formula  theory  remark  result
F-43m AlSb(110) on Pm-3m Sr3BiN(110)  r²SCAN+rVV10  -  work of separation 0.762 J/m²; shortest distance across 2.08 Å; interface dipole 2.62 eV
I41/amd CaCrO4(110) on P-4m2 Si3Ge(210) [diamond structure (310)]  r²SCAN+rVV10 with HSE06 band edges  -  valence offset (film less substrate) -3.13 eV; conduction offset (film less substrate) -0.394 eV
MoTeS/PtTeS vdW heterojunction  HSE06 with r²SCAN's spin-orbit shift  -  calculated lower sheet's gap 1.23 eV; calculated upper sheet's gap 1.49 eV
PtTeS on HfNBr  r²SCAN+rVV10 with HSE06 band edges  this method failed a lab check: barrier for holes  hole barrier from the lower sheet into the upper -0.512 eV